{"compound": "CsLiO6Ta2", "space_group": "Fm-3m", "method": "MACE-MPA-0 (machine-learned potential)", "G_Hill [GPa]": 109.7, "E_VRH [GPa]": 272.9, "Poisson's ratio (Hill)": 0.244, "isotropic aggregate VP [km/s]": 6.608, "transverse acoustic velocity vT in polycrystalline form [km/s]": 3.844, "Debye temperature ΘD from the average sound velocity [K]": 534.9}
{"compound": "W2Se3Te", "space_group": "Imm2", "method": "PBE+D3(BJ)", "remark": "doubtful", "hole effective mass mh* harmonically averaged over directions [m_0]": 0.975}
{"compound": "GeO8SiSn2", "space_group": "P3", "method": "SevenNet-l3i5 (machine-learned potential)", "formation enthalpy [eV per atom]": -1.73}
{"compound": "ordered In0.5Ga0.5P", "space_group": "P3m1", "method": "r2SCAN", "lowest zone-centre optic mode frequency (negative when imaginary) [1/cm]": 65.31}
{"compound": "Mg2NbO6Sc", "space_group": "P4/mmm", "method": "SevenNet-l3i5 (machine-learned potential)", "volume per atom [Å³/atom]": 12.9}
{"compound": "B2NbO12Ta2Tl3", "space_group": "Amm2", "system": "at the lattice parameters of K3B2Ta2NbO12", "method": "PBEsol", "me* [m_0]": 0.66}
{"compound": "GaInNSb", "space_group": "Pmc2_1", "method": "r2SCAN", "volume per atom [Å³/atom]": 21.2}
{"compound": "O8SiTiZr2", "space_group": "Cmmm", "system": "-1% [100] uniaxial strain", "method": "PBE", "remark": "doubtful", "me* [m_0]": 1.65}